Simulation summary

According to PBE0, rocksalt burnt lime [Fm-3m] (+1.2% uniaxial strain along [110]) has a theoretical bandgap energy of 6.00 eV. In the lab, unstrained CaO (rocksalt, Fm-3m) shows a band gap of 6.9 eV.
At the HSE06 level, Al5Cu2NiCoRu [Amm2] (-3.6% uniaxial strain along [001]) shows a theoretical bandgap energy of 0.00 eV.
At the HISS level, Ir3Mn [I4/mmm] (spins up-up-down) shows a theoretical bandgap energy of 0.00 eV.
According to PBEsol+U, BiMn2Na3O6 [C2/m] (at 10 GPa) has a theoretical bandgap energy of 1.12 eV.
According to LDA, CsBrCl2 [P63/mmc] (+3% biaxial strain in the (0001) plane) has a theoretical bandgap energy of 2.54 eV.
At the r2SCAN level, Ba2SrCu3In9 [Fmm2] (on the lattice of Ba2SrAu3In9) shows a theoretical bandgap energy of 0.00 eV.
According to HSE06, ZrHfBa2F12 [C222] (+1.5% biaxial strain in the (100) plane, other dimensions held) has a theoretical bandgap energy of 8.75 eV.
At the AM05+U+SOC level, HgSn2SeTe2 [I4/mmm] (on the lattice of Pb2HgSeTe2) shows a theoretical bandgap energy of 0.00 eV.